{"compound": "trigonal CsRbTcI6", "space_group": "No. 149", "method": "HSE", "theoretical direct band gap [eV]": 2.20}
{"compound": "tetragonal Sc2WRu5Si2", "space_group": "No. 127", "method": "r²SCAN", "imaginary part of the dielectric constant due to interband transitions at 0.5 eV": 11, "imaginary part of the dielectric constant due to interband transitions at 0.75 eV": 18, "imaginary part of the dielectric constant due to interband transitions at 1 eV": 27, "imaginary part of the dielectric constant due to interband transitions at 1.25 eV": 21, "imaginary part of the dielectric constant due to interband transitions at 1.5 eV": 20, "imaginary part of the dielectric constant due to interband transitions at 2 eV": 29}
{"compound": "Am2CrGa6", "space_group": "Fm-3m", "method": "r²SCAN", "electron occupation of the 4s subshell per gallium atom": 1.0, "centre of gravity of the occupied Ga 4s states with respect to the Fermi energy [eV]": -6.01, "electron occupation of the 4p subshell per gallium atom": 2.0, "centre of gravity of the occupied Ga 4p states with respect to the Fermi energy [eV]": -2.76}
{"compound": "cubic Zr4Sb3", "space_group": "No. 220", "method": "r²SCAN", "mean net atomic charge of Zr from Bader analysis [e]": 1.18, "mean net atomic charge of Sb from Bader analysis [e]": -1.57}